Computed values

compound, space group, system, theory, remark, result
Mo3Si, Pm-3n, "(110) surface, outer planes as cut: Mo2/Si2/Mo2/Mo2 at depths of 0.0/0.9/1.7/2.6 Å", RPBE//rev-vdW-DF2, not checked against measurements, surface energy per unit area (at mid-range chemical potentials) 2.51 J/m^2
Pca2_1 HfO2 (010) slab in vacuum (5 cation layers), -, "without surface passivation, polar axis along [001]", r²SCAN on r²SCAN+rVV10 geometries, not checked against measurements; it may have no barrier to the lower form; only metastable, surface energy per unit area (mean of both faces) 2.12 J/m^2; relative energy ΔE referenced to monoclinic P21/c bulk 760.0 meV per cation; absolute vacuum-level difference between the two surfaces 0.06 eV